First-principles data

Formula; Space group; Method; Theoretical direct band gap [eV]; experiment
ordered Al0.5In0.5N; P3m1; GGA-PBEsol; 0.812; Al0.5In0.5N (alloy, wurtzite, P63mc): optical gap 2.56 eV (film, sputtered on sapphire, degenerate n-type 10^20-10^21 cm-3, Burstein-Moss shifted)